compound; case; functional; remark; result
Si0.5Ge0.5(100): OH on each dimer Si, H on each dimer Ge, on alternate sides of the row; etch step (*GeH)(*Si)2Si(OH) + HF(g) → (*GeH)(*Si)SiF(OH) + *SiH (HF breaking the Si-Si back bond), site Si initially bonded to O (1.66 Å), Si (2.35 Å), Si (2.37 Å) and Ge (2.47 Å), 1.22 nm² cell; ωB97M-V//r2SCAN+rVV10 with a CCSD(T) cluster correction; "not checked against measurements; one random arrangement of the alloy"; "adsorption energy before reaction (negative if bound) -0.62 eV; product energy with respect to the separated reactants -0.97 eV"
β-Si3N4(0001) with 6.0 NH2 and 6.0 NH per nm²; "reaction N-SiF3* + NH3 → N-SiF2(NH2)* + HF (co-reactant's ligand exchange; following N-H* + SiF4 → N-SiF3* + HF; the grafted Si is bonded to one NH of the surface), 1.50 nm² cell"; HSE06-D3(BJ)//r2SCAN+rVV10 with a CCSD(T) cluster correction; not checked against measurements; "reactant adsorption energy (negative if bound) -0.47 eV; reaction energy from separated reactants to separated products 0.87 eV; relative energy of the adsorbed product state before desorption (separated reactants = 0) 0.23 eV; ΔE_des (gaseous product) 0.64 eV"
clean GaAs(110); "etch step *GaBr + Br2(g) → *GaBr-Br + Br (on 1 As), where Br is shared with Ga (Br2 splitting its Br-Br bond; once the site has reacted with 1 Br2), A_cell = 1.35 nm²"; RPBE//r2SCAN+rVV10; not checked against measurements; "reactant adsorption energy (negative if bound) -0.23 eV; energy of reaction (infinitely separated reactants to product) -0.85 eV"
Ge(100)-(2×1), with one H on each dimer atom; "etch step Br2(g) → Br (held as an anion, near the surface but with no covalent bond to it) + Br (on a further Ge and a further Ge), with the surface's Ge-Ge parted (the first reaction of Br2 near the Ge-Ge back bond of (*Ge)2GeBr2; once the site has reacted with 1 HBr), 1.28 nm² cell"; r2SCAN+rVV10; not checked against measurements; "reactant adsorption energy (negative if bound) -0.47 eV; energy of reaction (infinitely separated reactants to product) -0.76 eV"
bare α-Al2O3(0001); reaction Ti(OiPr)4 → Ti(OiPr)3* + OiPr* (dissociative adsorption), 1.37 nm² cell; r2SCAN+rVV10; not checked against measurements; "reactant adsorption energy (negative if bound) -5.62 eV; energy change on forming the product from the separated reactants -5.80 eV; reaction energy from separated reactants to product at the most stable site found -5.91 eV"
bare monoclinic ZrO2(-111); etch step Br2(g) → Br (on 1 O) + Br (on 1 Zr) (Br2 breaking its Br-Br bond), 1.33 nm² cell; rev-vdW-DF2//r2SCAN+rVV10; not checked against measurements; "reactant adsorption energy (negative if bound) -0.82 eV; energy of reaction (infinitely separated reactants to product) -0.49 eV"
(0001) face of alpha-quartz SiO2 bearing 9.7 geminal silanols per square nanometer; "etch step (*O)SiF3 + H(g) → *O• + SiHF3(g) (H• breaking the last Si-O back bond, from the Si side; once the site has reacted with 1 HF), A_cell = 1.44 nm²"; r2SCAN+rVV10; not checked against measurements; "reactant adsorption energy (negative if bound) -0.06 eV; reaction energy from separated reactants to separated products 2.08 eV; relative energy of the adsorbed product state (separated reactants = 0) 1.62 eV; E_des of the gaseous product 0.46 eV"
Si(110) with a single hydrogen atom chemisorbed on each first-layer silicon atom; etch step (*Si)(*SiH)2SiBr + HBr(g) → (*SiH)2SiBr2 + *SiH (HBr breaking the Si-Si back bond), A_cell = 1.25 nm²; HSE06-D3(BJ)//r2SCAN+rVV10 with a CCSD(T) cluster correction; not checked against measurements; "reactant adsorption energy (negative if bound) -0.21 eV; energy of reaction (infinitely separated reactants to product) -0.39 eV"
otherwise H-covered 4H-SiC(0001) with bilayer steps; reaction H(g) + SiH2Cl* → SiH2* + HCl(g) (abstraction by a radical) at a surface C atom at a step's edge, a neighbouring C bears H, 2.62 nm² cell; rev-vdW-DF2//r2SCAN+rVV10; not checked against measurements; "adsorption energy before reaction (negative if bound) -0.18 eV; reaction energy from separated reactants to separated products -0.14 eV; energy change from separated reactants to products still adsorbed on the surface -0.23 eV; energy required to desorb the gaseous product 0.08 eV"